First-principles data

[HSE06] rock-salt CsF (Fm-3m): calculated band gap = 7.26 eV [experiment: band gap = 9.8 eV (NaCl structure)]
[HSE06] trigonal K3SrMg2Cl9 (P-3m1): calculated band gap = 6.11 eV
[r²SCAN] tetragonal LaRhIr2B (P4/mmm): calculated band gap = 0.00 eV
[HSE06] orthorhombic K2BaHgBi2 (Pmc21): calculated band gap = 0.00 eV